{"formula": "Sr₂HoBiO₆", "sg": "P2₁/c", "xc": "DFT-r2SCAN", "remark": "4f levels left out", "energy above hull [meV/atom]": 0.0, "density [g/cm³]": 7.27, "formation energy with spin-orbit coupling [eV/atom]": -2.650}
{"formula": "Sc₂AuAl₃", "sg": "Pmm2", "xc": "DFT-r2SCAN", "unscreened plasma energy of free electrons [eV]": 4.14, "least unscreened plasma energy over polarisations [eV]": 3.32, "lowest plasmon [eV]": 13.66, "plasmonic quality −ε1/ε2 at 633 nm": 0.07, "sunlight absorbed by an opaque piece [%]": 43, "daylight through a 10 nm film [%]": 28}
{"formula": "NaTlIn₂Br₈", "sg": "R32", "xc": "r2SCAN+rVV10 shifted to the HSE06 gap", "onset of direct absorption at 1 per μm [eV]": 4.25, "theoretical onset above band gap [eV]": 0.16, "onset of direct absorption at 10 per μm [eV]": 4.53, "direct absorption at 589 nm [per μm]": 0.00, "efficiency of an ideal solar cell 0.5 μm thick by direct absorption [%]": 0.0}
{"formula": "NbVAl", "sg": "Pnma", "xc": "DFT-r2SCAN", "quadrupole coupling size (V) [MHz]": 4.20, "highest NQR line (V) [MHz]": 0.892, "field gradient Vzz (Al) [×10²¹ V/m²]": 1.07, "field gradient's asymmetry (Al)": 0.60, "quadrupole coupling size (Al) [MHz]": 3.78, "highest NQR line (Al) [MHz]": 1.07}
{"formula": "Sc₂Ir₅GaB₂", "sg": "P4/mbm", "xc": "DFT-r2SCAN", "reflectance (450 nm) [%]": 48, "reflectance (550 nm) [%]": 49, "reflectance (633 nm) [%]": 49, "reflectance (650 nm) [%]": 49}
{"formula": "NaAlTeS", "sg": "Cc", "xc": "DFT-HSE06", "theoretical band gap [eV]": 3.66}
{"formula": "HfMnGa", "sg": "P6₃/mmc", "xc": "DFT-r2SCAN", "states at the Fermi level [per eV per atom]": 0.41}
{"formula": "Li₃Ni₅OF₁₁", "sg": "P1", "xc": "DFT-HSE06", "sizes of the largest moments within atomic spheres (Ni) [μB]": 1.75}